DFT results

- Fe2ScSi2 (011) surface (space group #57), Sc termination above Si, from the bulk band edges: r2SCAN IP 4.20 eV
- wurtzite-derived Mg2PN3, Nd substituting for Mg: HSE06 (remark: 4f levels left out) (+/0) thermodynamic transition level above the valence band edge 4.00 eV, (+/0) thermodynamic transition level below the conduction band edge 1.06 eV, (0/−) thermodynamic transition level above the valence band edge 4.14 eV, (0/−) thermodynamic transition level below the conduction band edge 0.92 eV, (−/3−) thermodynamic transition level above the valence band edge 4.93 eV, (−/3−) thermodynamic transition level below the conduction band edge 0.13 eV
- Nd4Na5Si4O16F (space group #82), Cl substituting for O, site 8g at 0.11 0.38 0.03: r²SCAN with HSE06 band edges no-phonon line energy for hole trapping by the defect in charge state -1 4.91 eV, reorganisation energy λ for hole capture by a centre of charge -1 1.54 eV, mean phonon energy of the q → q + 1 hole-capture transition with q = -1 69 meV, Huang–Rhys factor (lower bound) for hole capture in the -1 charge state 22.5, classical barrier ΔEb for non-radiative hole capture in the -1 charge state 1.85 eV, PL peak position for radiative hole capture by the -1 charge state 3.37 eV
- AlPt2Sr (10-11) surface (space group #166), a half layer of Sr termination above Pt: r2SCAN average surface stress (fxx + fyy)/2 (positive in tension) 1.9 N/m